DFT results

Ca2ZrTiAs4 [No. 10] was studied in r2SCAN meta-GGA, where its intensity reflection coefficient at 450 nm equals 36 %, its intensity reflection coefficient at 550 nm equals 33 %, its intensity reflection coefficient at 633 nm equals 39 % and its intensity reflection coefficient at 650 nm equals 41 %.
AgTe3 [No. 139] was studied in r2SCAN+rVV10, where its intensity reflection coefficient at 450 nm equals 76 %, its intensity reflection coefficient at 550 nm equals 74 %, its intensity reflection coefficient at 633 nm equals 74 % and its intensity reflection coefficient at 650 nm equals 75 %.
Within r2SCAN meta-GGA, Y2RhAl3 [No. 194] is found to have an intensity reflection coefficient at 450 nm of 43 %, an intensity reflection coefficient at 550 nm of 55 %, an intensity reflection coefficient at 633 nm of 52 % and an intensity reflection coefficient at 650 nm of 51 %.
Within r2SCAN meta-GGA, ZrRhPdAl [No. 216] is found to have an intensity reflection coefficient at 450 nm of 42 %, an intensity reflection coefficient at 550 nm of 39 %, an intensity reflection coefficient at 633 nm of 38 % and an intensity reflection coefficient at 650 nm of 39 %.
MgIn [No. 12] was studied in r2SCAN meta-GGA, where its intensity reflection coefficient at 450 nm equals 87 %, its intensity reflection coefficient at 550 nm equals 86 %, its intensity reflection coefficient at 633 nm equals 84 % and its intensity reflection coefficient at 650 nm equals 84 %.
Pd4AgAu5 [No. 123] was studied in r2SCAN meta-GGA, where its intensity reflection coefficient at 450 nm equals 53 %, its intensity reflection coefficient at 550 nm equals 60 %, its intensity reflection coefficient at 633 nm equals 64 % and its intensity reflection coefficient at 650 nm equals 65 %.
Within r2SCAN meta-GGA, Ba3Ag4Ge2 [No. 12] is found to have an intensity reflection coefficient at 450 nm of 32 %, an intensity reflection coefficient at 550 nm of 55 %, an intensity reflection coefficient at 633 nm of 60 % and an intensity reflection coefficient at 650 nm of 60 %.
LaRhIr2Al4 [No. 166] was studied in r2SCAN meta-GGA, where its intensity reflection coefficient at 450 nm equals 50 %, its intensity reflection coefficient at 550 nm equals 50 %, its intensity reflection coefficient at 633 nm equals 48 % and its intensity reflection coefficient at 650 nm equals 49 %.
Within r2SCAN meta-GGA, Ta3Nb2B6 [No. 65] is found to have an intensity reflection coefficient at 450 nm of 47 %, an intensity reflection coefficient at 550 nm of 52 %, an intensity reflection coefficient at 633 nm of 55 % and an intensity reflection coefficient at 650 nm of 56 %.
BaAg2Ge2 [I4/mmm] was studied in r2SCAN meta-GGA, where its intensity reflection coefficient at 450 nm equals 43 %, its intensity reflection coefficient at 550 nm equals 43 %, its intensity reflection coefficient at 633 nm equals 41 % and its intensity reflection coefficient at 650 nm equals 41 %.
Y3NiRh2In3 [No. 189] was studied in r2SCAN meta-GGA, where its intensity reflection coefficient at 450 nm equals 51 %, its intensity reflection coefficient at 550 nm equals 56 %, its intensity reflection coefficient at 633 nm equals 48 % and its intensity reflection coefficient at 650 nm equals 48 %.
La4IrSn3 [No. 25] was studied in r2SCAN meta-GGA, where its intensity reflection coefficient at 450 nm equals 45 %, its intensity reflection coefficient at 550 nm equals 44 %, its intensity reflection coefficient at 633 nm equals 46 % and its intensity reflection coefficient at 650 nm equals 46 %.
Nb6RuPt [Pm-3] was studied in r2SCAN meta-GGA, where its intensity reflection coefficient at 450 nm equals 64 %, its intensity reflection coefficient at 550 nm equals 68 %, its intensity reflection coefficient at 633 nm equals 68 % and its intensity reflection coefficient at 650 nm equals 68 %.
Within r2SCAN meta-GGA, NdRh3Si2 [No. 191] is found to have an intensity reflection coefficient at 450 nm of 41 %, an intensity reflection coefficient at 550 nm of 64 %, an intensity reflection coefficient at 633 nm of 62 % and an intensity reflection coefficient at 650 nm of 62 %.
Within r2SCAN meta-GGA, Y2AgO2 [I4/mmm] is found to have an intensity reflection coefficient at 450 nm of 28 %, an intensity reflection coefficient at 550 nm of 21 %, an intensity reflection coefficient at 633 nm of 33 % and an intensity reflection coefficient at 650 nm of 39 %.
Gd2OsIrP2O2 [No. 115] was studied in r2SCAN meta-GGA, where its intensity reflection coefficient at 450 nm equals 40 %, its intensity reflection coefficient at 550 nm equals 45 %, its intensity reflection coefficient at 633 nm equals 41 % and its intensity reflection coefficient at 650 nm equals 40 %.
Within r2SCAN meta-GGA, MgIrP [No. 62] is found to have an intensity reflection coefficient at 450 nm of 39 %, an intensity reflection coefficient at 550 nm of 39 %, an intensity reflection coefficient at 633 nm of 46 % and an intensity reflection coefficient at 650 nm of 48 %.
Ta3B2 [P4/mbm] was studied in r2SCAN meta-GGA, where its intensity reflection coefficient at 450 nm equals 50 %, its intensity reflection coefficient at 550 nm equals 52 %, its intensity reflection coefficient at 633 nm equals 52 % and its intensity reflection coefficient at 650 nm equals 53 %.
Within r2SCAN meta-GGA, Ni2Cu8Au [No. 12] is found to have an intensity reflection coefficient at 450 nm of 59 %, an intensity reflection coefficient at 550 nm of 64 %, an intensity reflection coefficient at 633 nm of 68 % and an intensity reflection coefficient at 650 nm of 68 %.
Ta2MoTe6 [No. 12] was studied in r2SCAN+rVV10, where its intensity reflection coefficient at 450 nm equals 40 %, its intensity reflection coefficient at 550 nm equals 40 %, its intensity reflection coefficient at 633 nm equals 38 % and its intensity reflection coefficient at 650 nm equals 37 %.
Within r2SCAN meta-GGA, Cu2NbGe [No. 123] is found to have an intensity reflection coefficient at 450 nm of 46 %, an intensity reflection coefficient at 550 nm of 45 %, an intensity reflection coefficient at 633 nm of 46 % and an intensity reflection coefficient at 650 nm of 46 %.
Ta5Pd2 [No. 139] was studied in r2SCAN meta-GGA, where its intensity reflection coefficient at 450 nm equals 52 %, its intensity reflection coefficient at 550 nm equals 52 %, its intensity reflection coefficient at 633 nm equals 48 % and its intensity reflection coefficient at 650 nm equals 48 %.
Within r2SCAN meta-GGA, FePt3 [No. 194] is found to have an intensity reflection coefficient at 450 nm of 65 %, an intensity reflection coefficient at 550 nm of 68 %, an intensity reflection coefficient at 633 nm of 68 % and an intensity reflection coefficient at 650 nm of 68 %.
Within r2SCAN meta-GGA, Ag3ZnSn [No. 11] is found to have an intensity reflection coefficient at 450 nm of 65 %, an intensity reflection coefficient at 550 nm of 72 %, an intensity reflection coefficient at 633 nm of 75 % and an intensity reflection coefficient at 650 nm of 76 %.
Hg3CdH4 [No. 71] was studied in r2SCAN+rVV10, where its intensity reflection coefficient at 450 nm equals 43 %, its intensity reflection coefficient at 550 nm equals 43 %, its intensity reflection coefficient at 633 nm equals 34 % and its intensity reflection coefficient at 650 nm equals 32 %.
Ni2Rh [No. 71] was studied in r2SCAN meta-GGA, where its intensity reflection coefficient at 450 nm equals 70 %, its intensity reflection coefficient at 550 nm equals 69 %, its intensity reflection coefficient at 633 nm equals 71 % and its intensity reflection coefficient at 650 nm equals 71 %.
Within r2SCAN meta-GGA, MgZrPt [No. 62] is found to have an intensity reflection coefficient at 450 nm of 50 %, an intensity reflection coefficient at 550 nm of 57 %, an intensity reflection coefficient at 633 nm of 59 % and an intensity reflection coefficient at 650 nm of 59 %.
TmOsB4 [Pbam] was studied in r2SCAN meta-GGA, where its intensity reflection coefficient at 450 nm equals 41 %, its intensity reflection coefficient at 550 nm equals 39 %, its intensity reflection coefficient at 633 nm equals 38 % and its intensity reflection coefficient at 650 nm equals 38 %.
Within r2SCAN meta-GGA, Pd12Ga3Sn [P4/mmm] is found to have an intensity reflection coefficient at 450 nm of 62 %, an intensity reflection coefficient at 550 nm of 65 %, an intensity reflection coefficient at 633 nm of 66 % and an intensity reflection coefficient at 650 nm of 66 %.
Within r2SCAN meta-GGA, Y3Ni3Si [C2/m] is found to have an intensity reflection coefficient at 450 nm of 51 %, an intensity reflection coefficient at 550 nm of 55 %, an intensity reflection coefficient at 633 nm of 56 % and an intensity reflection coefficient at 650 nm of 56 %.
Within r2SCAN meta-GGA, BaInSn [No. 187] is found to have an intensity reflection coefficient at 450 nm of 39 %, an intensity reflection coefficient at 550 nm of 46 %, an intensity reflection coefficient at 633 nm of 47 % and an intensity reflection coefficient at 650 nm of 47 %.
ScHf3Pt4 [No. 6] was studied in r2SCAN meta-GGA, where its intensity reflection coefficient at 450 nm equals 46 %, its intensity reflection coefficient at 550 nm equals 49 %, its intensity reflection coefficient at 633 nm equals 46 % and its intensity reflection coefficient at 650 nm equals 45 %.